Simulation summary

crystal, symmetry, system, theory, remark, result
ZnFe3Ga28N32, P3m1, -, DFT-PBEsol, the magnetic order is undecided, magnetization M 0.07 μB per atom
titanium silicide Ti2Si, Immm, (1 3 0) surface plane, DFT (r2SCAN), -, E_vac − EF 4.09 eV
mercury molybdenum telluride HgMo2Te4, P-3m1, -, hybrid DFT (HSE06), -, calculated band gap 1.45 eV
K2Ge2O5, P21/c, -, hybrid DFT (HSE06), -, magnetization M 0.00 μB per atom